Calculated properties

Crystal; System; Method; Remark; Mean r(O-H) in the group before the kick [Å]; H-O distance at its nearest contact with the surface (before the kick) [Å]; net charge of the group from Bader analysis before the impulse [e]; net Bader charge of the kicked oxygen atom prior to recoil [e]
amorphous HfO2 with 6.7 OH per nm², then modified (added HCl: 6.7 per nm²); recoil ejection of H3O from the surface, kick to the intact H3O along the outward normal, no covalent anchoring, O sitting 0.41 Å lower than the highest atom, cell area 1.19 nm², 0 K; r²SCAN; a learned potential made the glass; 1.04; 1.32; 0.73; -1.38